Computed values

compound	space group	functional	result	observed
CdIn2SnBr6	P4mm	r²SCAN+rVV10	avg. Bader vol. (Cd) 17.6 Å3; avg. Bader vol. (In) 38.7 Å3; avg. Bader vol. (Sn) 22.3 Å3; avg. Bader vol. (Br) 39.1 Å3	-
C4H2OS4	P21/c	r²SCAN+rVV10	electron effective mass m* 7.40 m_0	-
SnNb3(PO4)6	R3	r²SCAN	n(P 3p) per atom summed over filled states 1.0; occupied P 3p band center relative to the valence band maximum -8.60 eV; n(O 2p) per atom summed over filled states 4.8; occupied O 2p band center relative to the valence band maximum -6.21 eV	-
C6H4BrHgNO2	C2/c	r²SCAN+rVV10	average partial charge on nitrogen by Bader partitioning -1.31 e; average partial charge on hydrogen by Bader partitioning 0.13 e; average partial charge on mercury by Bader partitioning 0.91 e; average partial charge on carbon by Bader partitioning 0.46 e; average partial charge on oxygen by Bader partitioning -1.21 e; average partial charge on bromine by Bader partitioning -0.42 e	-
Y2Ni3Ga4Al	P-4m2	r²SCAN	ρλ figure of merit along the worst transport axis 33.1 ×10⁻¹⁶ Ω m²	-
YTaRh2Sb2	Pmn21	r²SCAN	hole effective mass along a 0.38 m_0; c-axis hole effective mass 0.65 m_0; b-axis hole effective mass 31 m_0	-
La2CoScO6	Fm-3m	r²SCAN	non-SOC r2SCAN band gap 2.33 eV	-
CrV3O9	C2/c	r²SCAN+U	mean atomic volume 15 Å3/atom	-
C18H14ClN3O3	P-1	r²SCAN+rVV10	electron density-of-states effective mass 6.1 m_0; electron effective density of states (Nc) at 300 K 3.7e+20 cm⁻³; energy of the next conduction band above the lowest one 0.15 eV; hole effective mass 17 m_0; hole DOS effective mass 9.3 m_0; VB effective density of states at 300 K 7.1e+20 cm⁻³	-
ordered Hf0.5Ti0.5PdCuAl	P-4m2	r²SCAN	bulk modulus K 160 GPa	-
RhSe2	Pnma	r²SCAN	n(Rh 4d) per atom summed over filled states 8.0; Rh 4d-band center vs. EF (occupied states) -3.21 eV; n(Se 4p) per atom summed over filled states 4.2; Se 4p-band center vs. EF (occupied states) -4.05 eV	-
15R-ZnS	-	r²SCAN	non-SOC r2SCAN band gap 2.76 eV	ZnS (phase not stated): band gap = 3.7 eV (0 K)
CaFe2Ge3	Cmcm	r²SCAN	density of electronic states at εF 0.17 per eV per atom	-
Ca2MnTaO6	P-1	HSE06	size of the largest magnetic moment inside any manganese atomic sphere 3.33 Bohr magnetons	-
NiCu4Zn5	P4/mmm	r²SCAN	density of electronic states at εF 0.31 per eV per atom	-
Y2CoRh	P4/mmm	r²SCAN	Y-site Vzz -2.93 ×10²¹ V/m²; asymmetry parameter of the electric field gradient at Y 0.69; Co-site Vzz -0.14 ×10²¹ V/m²; asymmetry parameter of the electric field gradient at Co 0.00; size of the Co NMR quadrupolar coupling CQ 1.42 MHz; highest zero-field quadrupole resonance frequency of the Co nuclei 0.304 MHz	-
LaYGaSi	Amm2	r²SCAN	local magnetic moment on La 0.10 Bohr magnetons; local magnetic moment on Y 0.12 Bohr magnetons	-
NbGeSb	P4/nmm	r²SCAN	Re(ε) at 633 nm 22; ε″(633 nm) 17	-
NaBa5Pd2	Immm	r²SCAN	E_f -0.3 eV per atom	-
Pd7Pt2	P-31m	r²SCAN	Curie transition temperature 357 K; mean-field transition temperature TMF 445 K; ΘCW 444 K; energy width of the spin-wave spectrum 802 meV	-
W5Mo7	C2/m	r²SCAN	density of electronic states at εF 0.44 per eV per atom	-
Tl2MnUTe4	P2/m	r²SCAN+rVV10	avg. Bader vol. (Tl) 31.7 Å3; avg. Bader vol. (Mn) 14.8 Å3; avg. Bader vol. (U) 22.9 Å3; avg. Bader vol. (Te) 39.7 Å3	-
Ag3NpSe4	C2/m	r²SCAN	density of electronic states at εF 0.33 per eV per atom	-
Ba2LaGaSe5	P-1	r²SCAN+rVV10 shifted to the HSE06 gap	theoretical optical absorption onset relative to Eg 0.67 eV; direct-transition absorption onset at α = 10 × 10⁴ cm⁻¹ 3.55 eV; direct absorption coefficient at 589 nm 0.00 per μm; maximum theoretical PV efficiency for a 0.5-micrometer-thick absorber (direct absorption only) 2.6 %	-
Rb2OsO3	P63/m	r²SCAN+rVV10 shifted to the HSE06 gap	n(E ⊥ c) at 589 nm 1.81; refractive index along the c axis at 589 nm 1.72	-
C18H17BrO2S	P-1	r²SCAN+rVV10	minimum carbon–hydrogen bond distance d_min 1.08 angstrom; minimum carbon–oxygen bond distance d_min 1.36 angstrom; smallest carbon–carbon separation d_min 1.37 angstrom; minimum oxygen–sulfur bond distance d_min 1.50 angstrom; minimum carbon–bromine bond distance d_min 1.91 angstrom	-
K2CaZn2Se4	C2/m	r²SCAN+rVV10	b-axis hole effective mass 0.34 m_0; hole effective mass mh* at 6° from [001] 2.2 m_0; mh* (6° from a*) 11 m_0	-
Sc3Zn	P63/mmc	r²SCAN	density of electronic states at εF 0.78 per eV per atom	-
TlCaIn2Br5	Cmc21	r²SCAN+rVV10	E above hull 79 meV per atom; cohesive energy of the solid 3.16 eV per atom; mass density 4.55 g cm⁻³; E_form (SOC) -1.218 eV per atom	-
Zr4PdSn	P4/mcc	r²SCAN	average partial charge on zirconium by Bader partitioning 0.82 e; average partial charge on palladium by Bader partitioning -1.81 e; average partial charge on tin by Bader partitioning -1.48 e	-
YMg4Pd	Pmma	r²SCAN	reflectance at a wavelength of 450 nm 63 %; reflectance at a wavelength of 550 nm 69 %; reflectance at a wavelength of 633 nm 68 %; reflectance at a wavelength of 650 nm 68 %	-
NbVMo2B4	Amm2	r²SCAN	smallest boron–boron separation d_min 1.79 angstrom; minimum vanadium–boron bond distance d_min 2.28 angstrom; minimum molybdenum–boron bond distance d_min 2.31 angstrom; minimum niobium–boron bond distance d_min 2.35 angstrom	-